{"formula": "isolated Cu adatom on Cu(100) with 0.25 ML of Au substituted into the surface layer", "xc": "r2SCAN+rVV10", "remark": "this method missed its lab check on metal adatoms; the added element's arrangement is assumed", "adsorption energy from the free atom (negative if bound) [eV]": -3.298}